First-principles data

formula & case & method & remark & adsorption energy (negative if bound) [eV] \\
\hline
HfCl₄ on F-terminated monoclinic ZrO₂(1̄11), 18.0 F per nm² & adsorbed without dissociation, 0.75/nm² & ωB97M-V//r2SCAN+rVV10 & not checked against measurements; the surface is metastable, as it has a lower form; a bond of the surface opens & -0.95 \\